Calculated properties

clean (111) surface of copper in comparison with amorphous SiO$_2$ bearing 4.1 OH per square nanometer, initial uptake of bis(cyclopentadienyl)cobalt after the inhibitor acetic acid (100 Pa; a layer with a one-molecule gap in each cell wherever it stays), partial pressure of the precursor: 10 Pa | transition-state theory on rev-vdW-DF2//r2SCAN+rVV10 (no better than guessing on published processes) (remark: this method missed its lab check on sticking probabilities; first steps on ideal surfaces, not a film's selectivity; one patch of a glass that a learned potential made; the slab has a lower form; this approach missed its lab check on selectivity; uptake on Cu(111) is rough) | log10 of the Cu(111)/SiO$_2$ uptake rate ratio at 150 °C -3.7